Simulation summary

compound, case, method, remark, result
Ru(0001) (clean surface), "reaction [C5H7O2]* + Ru(dmbd)(CO)3 → [C5H7O2]Ru(dmbd)(CO)2* + CO (Ru(dmbd)(CO)3 = tricarbonyl(2,3-dimethylbutadiene)ruthenium) at a full inhibitor layer of acetylacetone (enol) (bound by Hacac → C5H7O2* + ½ H2; 2.5 per nm²), less one molecule per cell,, 1.57 nm² surface unit cell, gas-phase pressure of 10 Pa", transition-state theory on rev-vdW-DF2//r²SCAN+rVV10, "not checked against measurements; from a constrained structure, not a true saddle; the products lie above the transition state; the top may be a constrained point on the way into the layer; with estimated vibrations", "log10 k_fwd (k_fwd in s⁻¹, adsorbed reactant) at 250 °C 8.2"
amorphous Al2O3 with 7.2 OH per nm², "reaction Mo(CO)6 → Mo(CO)5* + CO at a full inhibitor layer of benzotriazole (bound by benzotriazole + OH* → C6H4N3* + H2O; 3.6 per nm²), less one molecule per cell,, 1.11 nm² cell, gas at 10 Pa", transition-state theory on HSE06-D3(BJ)//r²SCAN+rVV10, not checked against measurements; one patch of a glass that a learned potential made; the slab has a lower form; with estimated vibrations, "log10 k_fwd (k_fwd in s⁻¹, adsorbed reactant) at 250 °C -1.9"
"amorphous SiO2 after drying, with exposed, strained Si and a free OH coverage of 1.4 per nm²", "reaction O-H* + AsH3 → O-AsH2* + H2, 1.45 nm² surface unit cell, gas-phase pressure of 10 Pa", transition-state theory on ωB97M-V//r²SCAN+rVV10, r2SCAN+rVV10 missed its lab check on sticking probabilities; one patch of a glass that a learned potential made; the slab has a lower form; with estimated vibrations, "log10 k_fwd (k_fwd in s⁻¹, adsorbed reactant) at 250 °C -12.3"
Mo(110) (clean surface), "reaction Mo(NtBu)2(NMe2)2 → Mo(NtBu)(NMe2)2* + NtBu* (Mo(NtBu)2(NMe2)2 = bis(tert-butylimido)bis(dimethylamido)molybdenum) at a full inhibitor layer of 3-hexyne (bound by hexyne → C6H9* + ½ H2; 3.3 per nm²), less one molecule per cell,, 1.54 nm² surface unit cell, gas-phase pressure of 10 Pa", transition-state theory on optB88-vdW//r²SCAN+rVV10, "not checked against measurements; a higher saddle may lie on the way; from a constrained structure, not a true saddle; the inhibitors move aside, over an unknown barrier; with estimated vibrations", "log10 k_fwd (k_fwd in s⁻¹, adsorbed reactant) at 250 °C -22.8"
a-HfO2 with an OH site density of 6.7 sites/nm², "reaction Ru(EtCp)2 → Ru(EtCp)* + EtCp* (Ru(EtCp)2 = bis(ethylcyclopentadienyl)ruthenium), 1.19 nm² surface unit cell, gas-phase pressure of 10 Pa", transition-state theory on HSE06-D3(BJ)//r²SCAN+rVV10, r2SCAN+rVV10 missed its lab check on sticking probabilities; crowded by its periodic images; one patch of a glass that a learned potential made; the saddle may be that of another motion; with estimated vibrations, "log10 k_fwd (k_fwd in s⁻¹, adsorbed reactant) at 250 °C -19.7"
W(110) (clean surface), "reaction Hf(MeCp)2Me(OMe) → Hf(MeCp)2(OMe)* + Me* (Hf(MeCp)2Me(OMe) = methoxo(methyl)bis(methylcyclopentadienyl)hafnium) at a full inhibitor layer of 3-hexyne (bound by hexyne → C6H9* + ½ H2; 3.4 per nm²), less one molecule per cell,, 1.48 nm² surface unit cell, gas-phase pressure of 10 Pa", transition-state theory on optB88-vdW//r²SCAN+rVV10, "not checked against measurements; from a constrained structure, not a true saddle; with estimated vibrations", "log10 k_fwd (k_fwd in s⁻¹, adsorbed reactant) at 250 °C -9.9"
amorphous Si3N4 with 4.3 NH2 and 4.3 NH per nm², "reaction [C2H3O2]* + HfCl4 → Cl* + [C2H3O2]HfCl3 at a full inhibitor layer of acetic acid (bound by AcOH + NH2* → C2H3O2* + NH3; 4.3 per nm²), less one molecule per cell,, 1.16 nm² cell, gas at 10 Pa", transition-state theory on HSE06-D3(BJ)//r²SCAN+rVV10, not checked against measurements; its edge-sharing tetrahedra may be unusually reactive; one patch of a glass that a learned potential made; the slab has a lower form; with estimated vibrations, "log10 k_fwd (k_fwd in s⁻¹, adsorbed reactant) at 250 °C -10.4"
Co(0001) (clean surface), "reaction Ru(tmm)(CO)3 → Ru(tmm)(CO)2* + CO* (Ru(tmm)(CO)3 = tricarbonyl(trimethylenemethane)ruthenium) at a full inhibitor layer of (dimethylamino)trimethylsilane (bound by SiMe3(NMe2) → SiC5H14N* + ½ H2; 2.0 per nm²), less one molecule per cell,, 1.47 nm² surface unit cell, gas-phase pressure of 10 Pa", transition-state theory on optB88-vdW//r²SCAN+rVV10, "not checked against measurements; from a constrained structure, not a true saddle; with estimated vibrations", "log10 k_fwd (k_fwd in s⁻¹, adsorbed reactant) at 250 °C 10.1"
Si(100) (2×1) reconstructed surface with every dimer atom capped by one H, "reaction HfCp2Me2 → Hf(C5H5)2Me* + Me* (opening one of the surface's Si-Si bonds; HfCp2Me2 = bis(cyclopentadienyl)dimethylhafnium), 1.18 nm² surface unit cell, gas-phase pressure of 10 Pa", transition-state theory on HSE06-D3(BJ)//r²SCAN+rVV10, r2SCAN+rVV10 missed its lab check on sticking probabilities; a lower path may exist; with estimated vibrations, "log10 k_fwd (k_fwd in s⁻¹, adsorbed reactant) at 250 °C -8.7"
Cu(111) (clean surface), "reaction HfCp(NMe2)3 → Hf(C5H5)(NMe2)2* + NMe2* (HfCp(NMe2)3 = (cyclopentadienyl)tris(dimethylamido)hafnium) at a full inhibitor layer of pyrrole (bound by pyrrole → C4H4N* + ½ H2; 4.0 per nm²), 1.48 nm² surface unit cell, gas-phase pressure of 10 Pa", transition-state theory on optB88-vdW//r²SCAN+rVV10, "not checked against measurements; an unconfirmed saddle; the inhibitors move aside, over an unknown barrier; with estimated vibrations", "log10 k_fwd (k_fwd in s⁻¹, adsorbed reactant) at 250 °C -3.0"
"amorphous MoO3 slab with a surface OH density of 4.1 per nm², modeling the native oxide on molybdenum", "reaction [C6H5N]H* + Hf(NMe2)4 → [C6H5N]Hf(NMe2)3* + HNMe2 (Hf(NMe2)4 = tetrakis(dimethylamido)hafnium) at a full inhibitor layer of aniline (bound by aniline + OH* → C6H6N* + H2O; 2.7 per nm²), less one molecule per cell,, 1.46 nm² surface unit cell, gas-phase pressure of 10 Pa", transition-state theory on rev-vdW-DF2//r²SCAN+rVV10, "not checked against measurements; a higher saddle may lie on the way; a structure isn't fully relaxed; from a constrained structure, not a true saddle; its electronic state is in doubt; one patch of a glass that a learned potential made; with estimated vibrations", "log10 k_fwd (k_fwd in s⁻¹, adsorbed reactant) at 250 °C 2.3"
a-Ta2O5 with an OH site density of 4.7 sites/nm², "reaction O-[C4H12NSi]* + MoO2Cl2 → O-MoOCl2(O[C4H12NSi])* at a full inhibitor layer of bis(dimethylamino)dimethylsilane (bound by SiMe2(NMe2)2 + H* → SiC4H12N* + C2H7N; 3.1 per nm²), 1.27 nm² surface unit cell, gas-phase pressure of 10 Pa", transition-state theory on HSE06-D3(BJ)//r²SCAN+rVV10, not checked against measurements; one patch of a glass that a learned potential made; the slab has a lower form; with estimated vibrations, "log10 k_fwd (k_fwd in s⁻¹, adsorbed reactant) at 400 °C -4.7"
"Cu2O(100) model of the Cu native oxide, with 5.6 bridging OH sites per nm²", "reaction Ru(tmm)(CO)3 → Ru(tmm)(CO)2* + CO (Ru(tmm)(CO)3 = tricarbonyl(trimethylenemethane)ruthenium) at a full inhibitor layer of acetylacetone (enol) (bound by Hacac + OH* → C5H7O2* + H2O; 2.8 per nm²), 1.43 nm² surface unit cell, gas-phase pressure of 10 Pa", transition-state theory on optB88-vdW//r²SCAN+rVV10, "not checked against measurements; a higher saddle may lie on the way; from a constrained structure, not a true saddle; the constraint may raise the top; with estimated vibrations", "log10 k_fwd (k_fwd in s⁻¹, adsorbed reactant) at 250 °C -18.1"
clean (100) surface of TiN, "reaction [C2F3O2]* + Ru(tmm)(CO)3 → [C2F3O2]Ru(tmm)(CO)2* + CO (Ru(tmm)(CO)3 = tricarbonyl(trimethylenemethane)ruthenium) at a full inhibitor layer of CF3COOH (bound by CF3COOH → C2O2F3* + ½ H2; 5.6 per nm²), 1.78 nm² surface unit cell, gas-phase pressure of 10 Pa", transition-state theory on rev-vdW-DF2//r²SCAN+rVV10, "not checked against measurements; from a constrained structure, not a true saddle; its electronic state is in doubt; with estimated vibrations", "log10 k_fwd (k_fwd in s⁻¹, adsorbed reactant) at 250 °C -66.9"
amorphous WO3 with 4.1 OH/nm² (model of the native oxide on W), "reaction O-H* + HfCp2Me2 → O-Hf(C5H5)Me2* + CpH (HfCp2Me2 = bis(cyclopentadienyl)dimethylhafnium), 1.46 nm² surface unit cell, gas-phase pressure of 10 Pa", transition-state theory on rev-vdW-DF2//r²SCAN+rVV10, this method missed its lab check on sticking probabilities; a higher saddle may lie on the way; an unconfirmed saddle; one patch of a glass that a learned potential made; with estimated vibrations, "log10 k_fwd (k_fwd in s⁻¹, adsorbed reactant) at 250 °C 1.4"
a-TiO2 with an OH site density of 4.1 sites/nm², "reaction O-[C6H11]* + MoCl5 → O-MoCl4* + [C6H11]Cl at a full inhibitor layer of 3-hexyne (bound by hexyne + H* → C6H11*; 2.7 per nm²), less one molecule per cell,, 1.46 nm² surface unit cell, gas-phase pressure of 10 Pa", transition-state theory on rev-vdW-DF2//r²SCAN+rVV10, not checked against measurements; an unconfirmed saddle; one patch of a glass that a learned potential made; with estimated vibrations, "log10 k_fwd (k_fwd in s⁻¹, adsorbed reactant) at 400 °C 0.8"